| crystal | symmetry | case | functional | remark | electron affinity [eV] |
|---|---|---|---|---|---|
| CdCl2 | No. 115 | ultrathin sheet, 2 layers | PBE0@PBE | - | 3.75 |
| Al2GaNP2 | No. 156 | (11-20)-oriented surface, 5.5 Å film | MS2 | - | 4.63 |
| As2Fe2Sr | No. 139 | (100)-oriented surface, 4.0 Å film | PBE | doubtful | 4.27 |
| Cd5SSe2Te2 | R3m | (11-20) surface, 6.7 Å film | PBE | - | 4.09 |